* AgBiF4 in R-3m: PBE+D3 (remark: without LO-TO splitting) maximum zone-center phonon frequency (no LO-TO splitting) 401 cm⁻¹
* WMo3N4 in P-6m2, -3% biaxial strain in the (0001) plane: DFT (PBE) ε⊥ (normal to the (0001) plane) 1.678 %
* Cu3PS4 in Pc: DFT (PBE) electronic DOS in a window of about ±0.4 eV centered on the Fermi energy 0.488 states/eV per atom
* HfTiNb2O8 in C222: vdW-DF-cx (remark: doubtful) electronic DOS in a window of about ±0.4 eV centered on the Fermi energy 0.486 states/eV per atom, electron spin polarization in an energy window around EF 40.91 %
* RbCuPb2Cl6 in P4/mmm: DFT-LDA CBM effective mass 0.43 m_e
* LuYO3 in P63/mmc: SCAN theoretical band gap Eg 3.45 eV
* KMgLaH6 in P3m1: r2SCAN meta-GGA atomic volume 11.7 A^3/atom
* InAlSe3 in R32: DFT (PBE) bulk modulus B 64 GPa
* KNa2AuO2 in I4mm: PBE+D3(BJ) (remark: doubtful) hole effective mass (harmonic mean over directions) 2.064 m_e
* MnCoTe2 in P-3m1: r2SCAN meta-GGA electronic DOS in a window of about ±0.2 eV centered on the Fermi energy 0.259 states/eV per atom, average electron speed at the Fermi level 7.052 10⁵ m/s, electron spin polarization in an energy window around EF 90.33 %, maximum local spin moment 4.113 Bohr magnetons
* ordered Cd0.5Hg0.5Te in Pmc2_1, +3.6% uniaxial strain along [100]: Stillinger-Weber (force field) strain energy Es 6.195 meV/atom, uniaxial stress (tension positive) 1.636 GPa
* WMoS2Se2 in Cm, +1% biaxial strain in the (100) plane: DFT-LDA strain energy Es 3.011 meV/atom, mean biaxial stress (tension positive) 2.553 GPa